Simulation summary

Formula, Symmetry, System, Functional, Remark, Result
RbSbO2, C2/c, -, r2SCAN, -, calculated EP at the smallest direct gap 0.00 eV
Li3Pb, Fm-3m, -, r2SCAN, -, formation energy per atom -0.39 eV atom⁻¹
Li4MoO5, P-1, compare: structure, LDA against the same structure, -, relative energy ΔE_LDA with respect to the trial's reported lower-energy structure -11 meV/atom
Li3UO4, C2/m, -, r2SCAN+U, -, maximum magnetic moment on an individual atom 0.84 μ_B; Js 0.00 T; energy change from FM to the most stable non-FM ordering -6 meV per magnetic atom
CaNi2P2, I4/mmm, -, r2SCAN, -, "ρel-ph (T = 300 K, lowest-resistivity direction) 9.62 μΩ·cm"
NbSBr, R3m, -, r2SCAN+D4, -, formation energy per atom -1.18 eV atom⁻¹
Cs4(N3)3Br, P4/mbm, -, r2SCAN, -, maximum zone-center phonon frequency without the nonanalytic correction 2096 cm-1; dS/dΩ of the strongest Raman line within 120–400 cm⁻¹ 387.7 10⁻⁹ per cm and steradian; total Raman scattering efficiency in the 120–400 cm⁻¹ range (excluding LO modes) 808.5 10⁻⁹ per cm and steradian; fraction of the full spectrum's integrated Raman intensity due to the strongest line from 120 to 400 cm⁻¹ 39 %
PaOS, P4/nmm, -, time-dependent LDA, -, position of the main maximum of −Im(1/ε) in TD-DFT 31.4 eV
3R-ZrCl2, R3m, -, "a calculation of effective masses (r2SCAN on HSE06+D3's structure, without spin-orbit coupling)", or more, effective hole mass mh* along the direction of largest mass 50 m₀
Na2ZrO3, C2/m, -, r2SCAN+rVV10, -, frequency of the lowest-lying optical mode 119 cm-1; ω_max(Γ) with LO–TO splitting 650 cm-1; ν(Na) for oscillation in unison with its own images 231 cm-1
GaO, P6_3/mmc, -, r2SCAN+rVV10, -, magnetic moment per atom 0.00 μ_B/atom
GaSi2P, Pmm2, -, r2SCAN, -, conduction-band density of states effective mass 0.81 m₀; electron effective mass in the lightest direction 0.28 m₀; electron effective mass in the heaviest direction 0.63 m₀; vertical energy gap from the conduction band edge to the next band up 0.55 eV; density of states effective mass of holes mdh 0.88 m₀; mh* along the lightest direction 0.28 m₀
LiBr·H2O, Pmma, -, HSE06, -, calculated smallest valence-to-conduction band separation at the same k-point 5.90 eV
TbPd2Ge2, I4/mmm, -, "PBEsol, harmonic", -, "maximum phonon frequency (PBEsol) 280 cm-1; PBEsol minimum phonon frequency ω_min (negative if imaginary, otherwise set to 0) 0 cm-1; lowest Γ-point optical phonon frequency (PBEsol, negative if imaginary) 81 cm-1; mean vibration frequency ⟨ω⟩ of germanium atoms with the PBEsol functional 179 cm-1; PBEsol rms displacement of Ge along one axis at 298 K 0.092 Å; PBEsol rms displacement of Ge along one axis at 0 K 0.0414 Å"
NaBi5S8, C2/m, -, r2SCAN+rVV10, -, frequency of the lowest-lying optical mode 20 cm-1; ω_max(Γ) with LO–TO splitting 326 cm-1
BaIr2BP, I4mm, -, r2SCAN with the coupling to phonons, -, electronic specific heat coefficient γ calculated with r2SCAN 3.31 mJ/(mol K²)
LaBiSe, I4/mmm, -, r2SCAN+rVV10, -, crystal density 8.05 g/cm^3; ΔE vs. competing phases 19 meV/atom; cohesive energy per atom 4.82 eV atom⁻¹; density of states at the Fermi energy 0.09 per eV per atom
LuHf2Rh2Sb3, Imm2, -, HSE06, -, calculated smallest valence-to-conduction band separation at the same k-point 0.70 eV
Tb2MgPd, Fm-3m, -, r2SCAN, -, formation energy per atom -0.41 eV atom⁻¹
PdOsAs2Se2, P21, -, r2SCAN+rVV10, without LO-TO splitting, highest-frequency Γ mode without LO–TO splitting 287 cm-1
PdPtAgHg, I4/mmm, -, r2SCAN, -, magnetic moment per atom 0.00 μ_B/atom
LiPb2, I41/amd, -, r2SCAN, -, crystal density 8.77 g/cm^3; ΔE vs. competing phases 32 meV/atom; cohesive energy per atom 2.59 eV atom⁻¹; density of states at the Fermi energy 0.45 per eV per atom
TlRa2NbO6, Fm-3m, -, a fit to the RPA's screening (on r2SCAN's bands), -, reciprocal screening length 1.40 Å⁻¹
MoO3·2H2O, P21, -, HSE06, -, calculated electronic band gap 3.40 eV